Calculated properties

surface reaction TiF4(ads) + AlH2(ads) → AlH2F(ads) + TiF3(ads) on Al-terminated Al3Ti(110)
functional: harmonic transition-state theory on r²SCAN+rVV10//rev-vdW-DF2
remark: the same calculation in rev-vdW-DF2 missed its lab check on barriers; the saddle has no imaginary mode on a rigid slab
log10 of the forward rate constant in s⁻¹ at 200 °C, per site at unit coverages: 6.5
log10 of the forward rate constant in s⁻¹ at 300 °C, per site at unit coverages: 7.6
log10 of the forward rate constant in s⁻¹ at 400 °C, per site at unit coverages: 8.4

SiH4* + Cl* → SiH3* + HCl* on Ru/Si-terminated CsCl-type RuSi(110)
functional: harmonic transition-state theory on RPBE//rev-vdW-DF2
remark: no saddle was found on the path
log10 of the forward rate constant in s⁻¹ at 200 °C, per site at unit coverages: 7.2
log10 of the forward rate constant in s⁻¹ at 300 °C, per site at unit coverages: 8.5
log10 of the forward rate constant in s⁻¹ at 400 °C, per site at unit coverages: 9.3
log10 of the reverse rate coefficient in s⁻¹ per surface site at 300 °C, for unit coverages of the reacting species: 13.1

dissociation of adsorbed SiClI into adsorbed SiI and an adsorbed Cl atom on Si-terminated MnP-type RhSi(011) (axes b < a < c)
functional: harmonic transition-state theory on rev-vdW-DF2
remark: this method missed its lab check on barriers
log10 of the forward rate constant in s⁻¹ at 200 °C: 8.8
log10 of the forward rate constant in s⁻¹ at 300 °C: 9.5
log10 of the forward rate constant in s⁻¹ at 400 °C: 10.0
log10 of the reverse rate coefficient in s⁻¹ per surface site at 300 °C, for unit coverages of the reacting species: 9.6

the reaction HCO* → CO* + H* on Al-terminated θ-CuAl2(001)
functional: harmonic transition-state theory on r²SCAN+rVV10//rev-vdW-DF2
remark: the same calculation in rev-vdW-DF2 missed its lab check on barriers
log10 of the forward rate constant in s⁻¹ at 200 °C: -2.9
log10 of the forward rate constant in s⁻¹ at 300 °C: 0.1
log10 of the forward rate constant in s⁻¹ at 400 °C: 2.3
log10 of the reverse rate coefficient in s⁻¹ per surface site at 300 °C, for unit coverages of the reacting species: 11.8

splitting of CCC(C)O* into co-products CCO* and C2* on the (321) face of molybdenum
functional: harmonic transition-state theory on rev-vdW-DF2
remark: this method missed its lab check on barriers
log10 of the forward rate constant in s⁻¹ at 200 °C: 10.9
log10 of the forward rate constant in s⁻¹ at 300 °C: 11.3
log10 of the forward rate constant in s⁻¹ at 400 °C: 11.6
log10 of the reverse rate coefficient in s⁻¹ per surface site at 300 °C, for unit coverages of the reacting species: 6.2

CoH(PF3)* → Co(PF3)* + H* on Co/Si-terminated CoSi(100)
functional: harmonic transition-state theory on r²SCAN+rVV10//rev-vdW-DF2
remark: the same calculation in rev-vdW-DF2 missed its lab check on barriers; the slab's lower magnetic state isn't used
log10 of the forward rate constant in s⁻¹ at 200 °C: 7.9
log10 of the forward rate constant in s⁻¹ at 300 °C: 8.9
log10 of the forward rate constant in s⁻¹ at 400 °C: 9.6

splitting of CH3NH* into co-products CH3* and NH* on the (111) face of iridium
functional: harmonic transition-state theory on RPBE//rev-vdW-DF2
log10 of the forward rate constant in s⁻¹ at 200 °C: -5.0
log10 of the forward rate constant in s⁻¹ at 300 °C: -1.8
log10 of the forward rate constant in s⁻¹ at 400 °C: 0.5
log10 of the reverse rate coefficient in s⁻¹ per surface site at 300 °C, for unit coverages of the reacting species: -5.5

Si3H8* → SiH3SiH2* + SiH3* on Ni/Si-terminated NiSi(111)
functional: harmonic transition-state theory on r²SCAN+rVV10//rev-vdW-DF2
remark: the same calculation in rev-vdW-DF2 missed its lab check on barriers
log10 of the forward rate constant in s⁻¹ at 200 °C: 7.6
log10 of the forward rate constant in s⁻¹ at 300 °C: 8.2
log10 of the forward rate constant in s⁻¹ at 400 °C: 8.6
log10 of the reverse rate coefficient in s⁻¹ per surface site at 300 °C, for unit coverages of the reacting species: -5.6
log10 of the reactive sticking probability at 300 °C: -3.1

CH3C(CH)C(CH2)CH2* → CH3C(C)C(CH2)CH2* + H* on Ru(10-15)
functional: harmonic transition-state theory on optB88-vdW//rev-vdW-DF2
remark: the same calculation in rev-vdW-DF2 missed its lab check on barriers
log10 of the forward rate constant in s⁻¹ at 200 °C: 11.9
log10 of the forward rate constant in s⁻¹ at 300 °C: 12.2
log10 of the forward rate constant in s⁻¹ at 400 °C: 12.3
log10 of the reverse rate coefficient in s⁻¹ per surface site at 300 °C, for unit coverages of the reacting species: 5.5

splitting of OCHNCHC(O)O* into co-products CHNCHO* and CO2* on the (111) face of copper
functional: harmonic transition-state theory on rev-vdW-DF2
remark: this method missed its lab check on barriers
log10 of the forward rate constant in s⁻¹ at 200 °C: 4.5
log10 of the forward rate constant in s⁻¹ at 300 °C: 6.2
log10 of the forward rate constant in s⁻¹ at 400 °C: 7.5
log10 of the reverse rate coefficient in s⁻¹ per surface site at 300 °C, for unit coverages of the reacting species: 7.2

the reaction cyclo[C(CCO)CCHCHCH]* → cyclo[C(C)CCHCHCH]* + CO* on Rh(211)
functional: harmonic transition-state theory on optB88-vdW//rev-vdW-DF2
remark: the same calculation in rev-vdW-DF2 missed its lab check on barriers
log10 of the forward rate constant in s⁻¹ at 200 °C: 9.0
log10 of the forward rate constant in s⁻¹ at 300 °C: 9.7
log10 of the forward rate constant in s⁻¹ at 400 °C: 10.2
log10 of the reverse rate coefficient in s⁻¹ per surface site at 300 °C, for unit coverages of the reacting species: 3.0

decomposition of HN(CH3)2* into N(CH3)2* and H* over Si/Ti-terminated TiSi2(131) in the C54 phase (lattice constants ordered a < b < c)
functional: harmonic transition-state theory on rev-vdW-DF2
remark: this method missed its lab check on barriers
log10 of the forward rate constant in s⁻¹ at 200 °C: 5.4
log10 of the forward rate constant in s⁻¹ at 300 °C: 6.7
log10 of the forward rate constant in s⁻¹ at 400 °C: 7.7
log10 of the reverse rate coefficient in s⁻¹ per surface site at 300 °C, for unit coverages of the reacting species: 6.7
log10 of the reactive sticking probability at 300 °C: 0.0

*CHCC → *CH + *C2 on the Si-terminated (10-12) facet of NbSi2
functional: harmonic transition-state theory on r²SCAN+rVV10//rev-vdW-DF2
remark: the same calculation in rev-vdW-DF2 missed its lab check on barriers; the surface itself rearranges
log10 of the forward rate constant in s⁻¹ at 200 °C: -2.0
log10 of the forward rate constant in s⁻¹ at 300 °C: 0.6
log10 of the forward rate constant in s⁻¹ at 400 °C: 2.4

the reaction CH2CCH2* → CH2CCH* + H* on N-terminated ε-TaN(10-11)
functional: harmonic transition-state theory on RPBE//rev-vdW-DF2
log10 of the forward rate constant in s⁻¹ at 200 °C: 9.2
log10 of the forward rate constant in s⁻¹ at 300 °C: 9.9
log10 of the forward rate constant in s⁻¹ at 400 °C: 10.4
log10 of the reverse rate coefficient in s⁻¹ per surface site at 300 °C, for unit coverages of the reacting species: 2.8
log10 of the reactive sticking probability at 300 °C: 0.0

reaction CH2CH* + O* → CH2C* + OH* on the W(110) surface
functional: harmonic transition-state theory on optB88-vdW//rev-vdW-DF2
remark: the same calculation in rev-vdW-DF2 missed its lab check on barriers
log10 of the forward rate constant in s⁻¹ at 200 °C, per site at unit coverages: -3.7
log10 of the forward rate constant in s⁻¹ at 300 °C, per site at unit coverages: -0.7
log10 of the forward rate constant in s⁻¹ at 400 °C, per site at unit coverages: 1.4
log10 of the reverse rate coefficient in s⁻¹ per surface site at 300 °C, for unit coverages of the reacting species: 8.6

the reaction SiClF3* → SiClF2* + F* on Si-terminated CoSi2(111)
functional: harmonic transition-state theory on r²SCAN+rVV10//rev-vdW-DF2
remark: the same calculation in rev-vdW-DF2 missed its lab check on barriers
log10 of the forward rate constant in s⁻¹ at 200 °C: 0.4
log10 of the forward rate constant in s⁻¹ at 300 °C: 2.4
log10 of the forward rate constant in s⁻¹ at 400 °C: 3.9
log10 of the reverse rate coefficient in s⁻¹ per surface site at 300 °C, for unit coverages of the reacting species: -2.2
log10 of the reactive sticking probability at 300 °C: -11.0

elementary step Al(N(CH3)2)3F* → Al(N(CH3)2)2F* + N(CH3)2* over the Al–Rh-terminated (110) surface of RhAl
functional: harmonic transition-state theory on rev-vdW-DF2
remark: this method missed its lab check on barriers; DFT didn't follow the whole path
log10 of the forward rate constant in s⁻¹ at 200 °C: 7.9
log10 of the forward rate constant in s⁻¹ at 300 °C: 8.7
log10 of the forward rate constant in s⁻¹ at 400 °C: 9.3
log10 of the reverse rate coefficient in s⁻¹ per surface site at 300 °C, for unit coverages of the reacting species: 3.7

reaction CH3CHCH(a) → CH3CCH(a) + H(a) on PtSi(011), Si termination, b < a < c axis convention
functional: harmonic transition-state theory on r²SCAN+rVV10//rev-vdW-DF2
remark: the same calculation in rev-vdW-DF2 missed its lab check on barriers
log10 of the forward rate constant in s⁻¹ at 200 °C: -2.2
log10 of the forward rate constant in s⁻¹ at 300 °C: 0.3
log10 of the forward rate constant in s⁻¹ at 400 °C: 2.0
log10 of the reverse rate coefficient in s⁻¹ per surface site at 300 °C, for unit coverages of the reacting species: -1.5

cleavage of Al(C2H5)3Cl* into Al(C2H5)2Cl* and C2H5* on γ-TiAl(110) terminated by Al
functional: harmonic transition-state theory on r²SCAN+rVV10//rev-vdW-DF2
remark: the same calculation in rev-vdW-DF2 missed its lab check on barriers; only an estimate, as no saddle converged; the slab's lower magnetic state isn't used
log10 of the forward rate constant in s⁻¹ at 200 °C: 7.6
log10 of the forward rate constant in s⁻¹ at 300 °C: 8.6
log10 of the forward rate constant in s⁻¹ at 400 °C: 9.4
log10 of the reverse rate coefficient in s⁻¹ per surface site at 300 °C, for unit coverages of the reacting species: 4.1

reaction MoH2Cp2* → MoH2(cyclo[CCHCHCHCH])(Cp)* + H* on Si-terminated Mo3Si(110)
functional: harmonic transition-state theory on rev-vdW-DF2
remark: this method missed its lab check on barriers
log10 of the forward rate constant in s⁻¹ at 200 °C: 12.1
log10 of the forward rate constant in s⁻¹ at 300 °C: 12.3
log10 of the forward rate constant in s⁻¹ at 400 °C: 12.5
log10 of the reverse rate coefficient in s⁻¹ per surface site at 300 °C, for unit coverages of the reacting species: 2.1
log10 of the reactive sticking probability at 300 °C: 0.0

NO* → N* + O* on Si-terminated tetragonal MoSi2(112)
functional: harmonic transition-state theory on r²SCAN+rVV10//rev-vdW-DF2
remark: the same calculation in rev-vdW-DF2 missed its lab check on barriers; the surface itself rearranges
log10 of the forward rate constant in s⁻¹ at 200 °C: 11.3
log10 of the forward rate constant in s⁻¹ at 300 °C: 11.7
log10 of the forward rate constant in s⁻¹ at 400 °C: 11.9
log10 of the reverse rate coefficient in s⁻¹ per surface site at 300 °C, for unit coverages of the reacting species: -13.2

elementary step Al(N(CH3)2)3Br* → Al(N(CH3)2)2Br* + N(CH3)2* over the Al–Sc-terminated (111) surface of Al3Sc
functional: harmonic transition-state theory on r²SCAN+rVV10//rev-vdW-DF2
remark: the same calculation in rev-vdW-DF2 missed its lab check on barriers
log10 of the forward rate constant in s⁻¹ at 200 °C: 7.6
log10 of the forward rate constant in s⁻¹ at 300 °C: 8.6
log10 of the forward rate constant in s⁻¹ at 400 °C: 9.4
log10 of the reverse rate coefficient in s⁻¹ per surface site at 300 °C, for unit coverages of the reacting species: 6.0

surface reaction Mo(NH)F(ads) → MoF(ads) + NH(ads) on Mo/N-terminated β-Mo2N(001)
functional: harmonic transition-state theory on RPBE//rev-vdW-DF2
remark: the barrier may be far too high, as the path may not begin at the reactant's lowest pose
log10 of the forward rate constant in s⁻¹ at 200 °C: 1.5
log10 of the forward rate constant in s⁻¹ at 300 °C: 3.7
log10 of the forward rate constant in s⁻¹ at 400 °C: 5.2
log10 of the reverse rate coefficient in s⁻¹ per surface site at 300 °C, for unit coverages of the reacting species: 6.8

reaction Ni(CH3N(CH3)CH2C(CH3)O)* → Ni* + CH3N(CH3)CH2C(CH3)O* on Ni-terminated δ-Ni2Si(100) (axes b < a < c)
functional: harmonic transition-state theory on RPBE//rev-vdW-DF2
remark: no saddle, as the path falls straight to the products
log10 of the forward rate constant in s⁻¹ at 200 °C: 9.7
log10 of the forward rate constant in s⁻¹ at 300 °C: 10.2
log10 of the forward rate constant in s⁻¹ at 400 °C: 10.5
log10 of the reverse rate coefficient in s⁻¹ per surface site at 300 °C, for unit coverages of the reacting species: 10.6

CH2OH* → HCHO* + H* on Al/Co-terminated CoAl(110)
functional: harmonic transition-state theory on r²SCAN+rVV10//rev-vdW-DF2
remark: the same calculation in rev-vdW-DF2 missed its lab check on barriers; the slab's lower magnetic state isn't used
log10 of the forward rate constant in s⁻¹ at 200 °C: 6.7
log10 of the forward rate constant in s⁻¹ at 300 °C: 7.8
log10 of the forward rate constant in s⁻¹ at 400 °C: 8.7
log10 of the reverse rate coefficient in s⁻¹ per surface site at 300 °C, for unit coverages of the reacting species: -3.2

NiAl(110) surface reaction H2O(ad) + O(ad) → 2 OH(ad) (Al/Ni termination)
functional: harmonic transition-state theory on rev-vdW-DF2
remark: this method missed its lab check on barriers
log10 of the forward rate constant in s⁻¹ at 200 °C, per site at unit coverages: 10.6
log10 of the forward rate constant in s⁻¹ at 300 °C, per site at unit coverages: 10.9
log10 of the forward rate constant in s⁻¹ at 400 °C, per site at unit coverages: 11.1
log10 of the reverse rate coefficient in s⁻¹ per surface site at 300 °C, for unit coverages of the reacting species: 9.6

*Si3H8 → *SiH3SiH2 + *SiH3 on the Si-terminated (10-12) facet of TaSi2
functional: harmonic transition-state theory on rev-vdW-DF2
remark: this method missed its lab check on barriers; the barrier may be too low, as DFT didn't follow the whole path; it probably has a faster way to split; an earlier saddle may be higher
log10 of the forward rate constant in s⁻¹ at 200 °C: 13.0
log10 of the forward rate constant in s⁻¹ at 300 °C: 13.0
log10 of the forward rate constant in s⁻¹ at 400 °C: 12.8
log10 of the reverse rate coefficient in s⁻¹ per surface site at 300 °C, for unit coverages of the reacting species: 2.5
log10 of the reactive sticking probability at 300 °C: 0.0

oxygen transfer from CH2C(O)CHCC* to the Sc/Si-terminated ScSi(010) surface (c < a < b axis convention) to give CH2CCHCC* and O*
functional: harmonic transition-state theory on RPBE//rev-vdW-DF2
log10 of the forward rate constant in s⁻¹ at 200 °C: -2.7
log10 of the forward rate constant in s⁻¹ at 300 °C: 0.1
log10 of the forward rate constant in s⁻¹ at 400 °C: 2.1

CH3CH* → CH2CH* + H* on Co(0001)
functional: harmonic transition-state theory on RPBE//rev-vdW-DF2
log10 of the forward rate constant in s⁻¹ at 200 °C: 7.2
log10 of the forward rate constant in s⁻¹ at 300 °C: 8.1
log10 of the forward rate constant in s⁻¹ at 400 °C: 8.7
log10 of the reverse rate coefficient in s⁻¹ per surface site at 300 °C, for unit coverages of the reacting species: 8.4

the reaction CCC* → C2* + C* on Al/Ir-terminated IrAl(110)
functional: harmonic transition-state theory on RPBE//rev-vdW-DF2
log10 of the forward rate constant in s⁻¹ at 200 °C: -1.7
log10 of the forward rate constant in s⁻¹ at 300 °C: 0.8
log10 of the forward rate constant in s⁻¹ at 400 °C: 2.6
log10 of the reverse rate coefficient in s⁻¹ per surface site at 300 °C, for unit coverages of the reacting species: 2.4